When CoNi2 (001) in Immm (d_slab = 11.0 Å) is calculated with HISS (remark: doubtful: the cells may be in different spin or electronic states, so their differences needn't come from the stated change), the work function Φ is 4.05 eV. When NbSiC2 (100) in Pmn21 (d_slab = 9.5 Å) is calculated with HISS, the work function Φ is 4.17 eV. We ran r²SCAN on a sheet of PtNb2S6 (remark: doubtful) and found that its work function Φ is 5.71 eV. When Sc6Rh5Ge (001) in Immm (d_slab = 6.8 Å) is calculated with HSE06, the work function Φ is 3.91 eV. When Heusler DyPd2In (110) (d_slab = 4.7 Å) is calculated with PBEsol, the work function Φ is 3.26 eV. We ran PBEsol on the (11-20) surface of NiAgCu5 in R3m (6.5 Å film) and found that its work function Φ is 4.47 eV. We ran PBEsol on a film, in (10-10) orientation, of Sr2CaAg6 (~7 Å thick ({11-20} of the parent hexagonal lattice), outermost Ag replaced by Cu) (remark: doubtful: the k-mesh, or the interpolation on it, may be too coarse) and found that its work function Φ is 3.21 eV. When Zr4TiC5 (110) in I4/mmm (d_slab = 4.6 Å) is calculated with HSE06, the work function Φ is 3.17 eV. When a (010) film of ScHfAu4 (about 9 Å thick ({100} on the underlying tetragonal axes), with Hg for the outermost Au) is calculated with PBEsol, the work function Φ is 4.06 eV. We ran PBEsol on Ag2Cu5 (101) in I4/mmm (d_slab = 8.2 Å) and found that its work function Φ is 4.49 eV. When Ba2Al (010) in C2/m (d_slab = 4.5 Å) is calculated with r²SCAN, the work function Φ is 2.11 eV. We ran HSE06 on the (010) surface of Zr2Ta3Ge4 in P21/c (10.4 Å film) and found that its work function Φ is 3.60 eV. When Ti4MoIr5 (101) in P4/mmm (d_slab = 8.5 Å) is calculated with LDA, the work function Φ is 3.56 eV. When EuIn4 (100) in C2/m (d_slab = 11.1 Å) is calculated with HSE06, the work function Φ is 3.98 eV. When TiVMoCo (110) in P4mm (d_slab = 10.6 Å) is calculated with optB86b-vdW, the work function Φ is 4.54 eV. We ran MS0 on Ba5CaMg4 (101) in P4/mmm (d_slab = 12.7 Å) and found that its work function Φ is 2.60 eV. We ran SG4 on the (111) surface of Ti3Ga in Pm-3m (11.5 Å film) and found that its work function Φ is 4.24 eV. When the (001) surface of Li2AuSn2 in I41/amd (19.6 Å film) is calculated with r²SCAN, the work function Φ is 3.90 eV. When the (100) surface of MnPdP in P4/nmm (3.6 Å film) is calculated with r²SCAN (remark: doubtful), the work function Φ is 4.13 eV. We ran v2-sregTM on TaWGe (10-10) in P-62m (d_slab = 18.3 Å) and found that its work function Φ is 4.65 eV. We ran r²SCAN on AuAl (010) in Pnma (d_slab = 7.0 Å) and found that its work function Φ is 4.28 eV. We ran HSE06 on the (11-20) surface of Ta7Mo in R-3m (6.9 Å film) and found that its work function Φ is 4.90 eV. When ScAlGe (010) in Cmcm (d_slab = 4.9 Å) is calculated with PBEsol, the work function Φ is 3.50 eV. We ran r²SCAN on a film, in (110) orientation, of Ti2VSn (approximately 12 Å thick, indexed in the unit cell of the ordered structure) (remark: doubtful: the cells may be in different spin or electronic states, so their differences needn't come from the stated change) and found that its work function Φ is 4.55 eV.